Sn3NbTe5 (space group P3) by r2SCAN+rVV10 → magnetic moment 0.00 μB/atom
Li2PtCu (space group Fm-3m) by r2SCAN meta-GGA → magnetic moment 0.00 μB/atom
LuFe2CrO6 (space group R3) by r2SCAN meta-GGA → magnetic moment 0.30 μB/atom
SrY2NiO5 (space group Pbcm) by r2SCAN+U → magnetic moment 0.00 μB/atom
IrWSe5 (space group P21/c) by r2SCAN+rVV10 → magnetic moment 0.00 μB/atom
Pt4CuIn4 (space group P-6m2) by r2SCAN meta-GGA → magnetic moment 0.00 μB/atom
BiInTe2 (space group R-3m) by r2SCAN+rVV10 → magnetic moment 0.00 μB/atom
Sr2Au2BiAs (space group Pmma) by r2SCAN+rVV10 → magnetic moment 0.00 μB/atom
rubidium iron molybdate (space group P-3) by r2SCAN+U → magnetic moment 0.00 μB/atom
Cr2InAs3 (space group Cmc21) by r2SCAN+rVV10 → magnetic moment 0.00 μB/atom
rock-salt calcium telluride (space group Fm-3m) by r2SCAN+rVV10 → magnetic moment 0.00 μB/atom
Zr3CoZn (space group Pnn2) by r2SCAN meta-GGA → magnetic moment 0.00 μB/atom